{"formula": "NiGaCr4Se8", "sg": "F-43m", "xc": "DFT-r2SCAN", "average phonon frequency of the Ni atoms [cm⁻¹]": 161, "average phonon frequency of the Ga atoms [cm⁻¹]": 169, "average phonon frequency of the Cr atoms [cm⁻¹]": 220, "average phonon frequency of the Se atoms [cm⁻¹]": 163}
{"formula": "Zn3Al2Se6", "sg": "R3", "xc": "DFT-r2SCAN", "average phonon frequency of the Zn atoms [cm⁻¹]": 144, "average phonon frequency of the Al atoms [cm⁻¹]": 309, "average phonon frequency of the Se atoms [cm⁻¹]": 153}